Calculated properties

With PBEsol ΔSCF on r²SCAN+rVV10 geometries, we obtain for a surface O atom (bonded to 2 H and Zr; donating an H bond to O; 0.9 Å above the adsorbate-free surface's top heavy atom) beside reacted acetic acid (split into C2H3O2 (on Zr) and H (on O)) on ($\bar{1}$11)-oriented monoclinic ZrO$_2$ after surface hydroxylation (4.5 × 10¹⁴ OH/cm² in bridging sites) (coverage 0.75 per nm²) (remark: its lab check passed, but had no case like this; other products may be lower) a binding energy E$_b$ of the oxygen 1s level with respect to the vacuum level of the surface without adsorbates (calibrated to one measured line) of 537.90 eV and a XPS chemical shift of O 1s from the substrate component of 3.07 eV.
Calculations on P21/c ZrO$_2$ doped with 6.25% Ce on cation sites, the dopants filling adjacent cation planes in turn perpendicular to the b axis of the polar phase (stress-free, Zr30Ce2O64 cell) with DFT (PBEsol) (remark: not checked against measurements) yield a ΔE relative to the polar Pca2_1 phase of -40.0 meV per formula unit.
With rev-vdW-DF2//r²SCAN+rVV10, we obtain for the removal of one surface atom as WH(g) on initially clean W(110) after adsorption of 28.3 H atoms per nm² (0.85 nm² cell) (remark: not checked against measurements; an upper bound) a ΔE$_{removal}$ at the most favorable site found, with any ligands drawn from the surface of 8.12 eV.
With HSE06 ΔSCF on r²SCAN+rVV10 geometries, we obtain for a surface Si atom (bonded to 3 Ge, and to O of the adsorbate; level with the adsorbate-free surface's top heavy atom) beside reacted acetone (turned into C3H7O (with H from the slab, on Si)) on Si$_{0.5}$Ge$_{0.5}$(100)-(2×1) with the dangling bond of every dimer atom saturated by one H (coverage 0.82 per nm²) (remark: one random arrangement of the alloy; other products may be lower) a binding energy E$_b$ of the silicon 2p3/2 level with respect to the vacuum level of the surface without adsorbates (calibrated to one measured line) of 104.78 eV and a XPS chemical shift of Si 2p3/2 from the substrate component of 0.78 eV.
With r²SCAN on r²SCAN+rVV10 geometries, we obtain for intact adsorbed Al(OMe)3 on α-cristobalite SiO$_2$(101) surface with 4.9 single silanol groups per nm² (coverage 0.61 per nm²) a ΔVL on adsorption with respect to the adsorbate-free substrate of -0.01 eV.
With LAK on r²SCAN geometries, we obtain for an O atom (neighbours Zn at 2.00 Å (which has 4 O), In at 2.19 Å (6 O), In at 2.23 Å (4 O), In at 2.25 Å (6 O); 3.45 Å from the defect) at an O vacancy (charge +1; the missing O was bonded to 1 In, 1 Ga and 1 Zn; nearest metals In at 1.9 Å, Zn at 2.3 Å, Ga at 2.6 Å, In at 3.0 Å and In at 3.2 Å) in a-In–Ga–Zn–O with cation ratio In:Ga:Zn = 2:3:1 (remark: not checked against measurements; a learned potential made the glass; this form is never the stable one in HSE06) an A$_{iso}$(¹⁷O) of -54.6 MHz, a principal ¹⁷O HFCC (smallest in magnitude) of -46.8 MHz, a principal value of A(¹⁷O) with the second-largest magnitude of -46.9 MHz and a largest-magnitude principal value of the ¹⁷O hyperfine tensor of -70.3 MHz.
Calculations on an Al-for-Si substitution in MnP-type nickel monosilicide with DFT (PBEsol) (remark: not checked against measurements) yield a lowest eigenvalue of the elastic dipole tensor (positive for lattice expansion) of 1.4 eV, an intermediate principal elastic dipole component (sign convention: positive = expansive) of 2.1 eV and a largest principal value of the elastic dipole tensor (positive for lattice expansion) of 2.2 eV.
With ωB97M-V/C-PCM//B3LYP-D4, we obtain for the aqueous oxidation of the Si-Si bond of SiF-Si under the dimer of a nine-atom cage cut from Si(100) and capped with H (a cluster model of silicon) by peracetic acid (3 further explicit waters, etchant at 1 mol/L, multistep oxidation) (remark: this method missed its lab check; the change with temperature is unreliable) a log10 of the reaction rate per bond in 1/s from the Eyring equation at 80 °C with 1 M etchant of -2.0.
Calculations on a bilayer of MoSSe (S-Mo-Se from the bottom) on MoSe2 in AbA BcB stacking (sites lettered from the bottom, anions in capitals, strained to a common lattice) with r²SCAN+rVV10 (remark: not checked against measurements) yield an interlayer distance between facing atomic planes of 3.142 angstrom, a potential step ΔV (upper minus lower vacuum) of 579.6 mV, an interlayer shear mode frequency in the rigid-layer approximation of 18.6 1/cm, a LB mode frequency (rigid-layer approximation) of 30.6 1/cm and a 2D electron density lost by the bottom layer to the top layer of 4.88 ×10¹² cm⁻².
Calculations on wurtzite-structure AlN with 50% of its cation sites occupied by Ga (stress-free, one quasi-random Al24Ga24N48 cell, uniform polarization reversal through the layered hexagonal structure) with r2SCAN meta-GGA yield a switched charge density along c divided by two (P$_s$) of 135.0 μC cm⁻².
With HSE06 hybrid DFT, we obtain for Ir on Al's site in wurtzite AlN (P63mc) (in its lowest form at each charge) (remark: not checked against measurements) a lowest diagonal component of the elastic dipole tensor in its principal axes, for charge state +1 and a Fermi level at the valence band edge (positive if it swells the crystal) of 2.2 eV, an elastic dipole P$_{mid}$ (intermediate eigenvalue, positive for outward expansion of the crystal), charge +1, E$_F$ = VBM of 5.3 eV and a largest eigenvalue of the defect force-dipole tensor at charge +1, with the Fermi level at the valence band edge (positive when the defect expands the lattice) of 8.7 eV.
Calculations on the first intermediate in the aqueous cleavage of the Si-O bond of Si(OH)3-OGa(OH)2(H2O) (a cluster model of a silicate of Ga) by HF with H3O⁺ (3 further explicit waters, etchant at 1 mol/L, its parts already together, associative path; at this point: adduct) with ωB97M-V/SMD//B3LYP-D4 yield a WBI(Si–O_leaving) of 0.72, a net atomic charge of the silicon centre from intrinsic atomic orbitals of 1.89 e, a partial charge on the leaving oxygen from intrinsic atomic orbital analysis of -1.01 e and a Wiberg bond index of the newly formed Si–F bond of 0.44.